Compound & Space group & Method & ΔH$_f$ [eV per atom] \\
\hline
Ti3VC4 & Pm-3m & r2SCAN & -0.86 \\